Formula, Symmetry, Method, Remark, Formation energy from the elements [eV atom⁻¹]
Ga4InNAs4, R3m, LAK, doubtful: it includes the strain energy of another functional's geometry, -0.36
Sn2CuSb, R3m, PET-OMAD-S (machine-learned potential), -, 0.08
FeC2N2S2, P-1, r2SCAN+rVV10, doubtful, 0.05
Cd2MgO3, Cc, MACE-MPA-0 (machine-learned potential), -, -1.67
Fe2LaCaC2, Imma, BEEF-vdW, -, -0.11
WNaCsCl6, P312, r2SCAN, -, -1.47
HfPtPdCu, I-4m2, LDA, doubtful: it includes the strain energy of another functional's geometry, -0.79
HfFe2CaO6, R3, HSE06, not the ground state, -2.53
Nb2GaCrO8, C2/m, PBEsol, -, -2.27
HfHgLaAs3, P2_1/m, LDA, doubtful: it includes the strain energy of another functional's geometry, -0.81
GaNa4I3Cl2, Cm, r2SCAN+rVV10, -, -1.57
AlAuInCa, Cmc2_1, HSE06, doubtful: it includes the strain energy of another functional's geometry, -0.58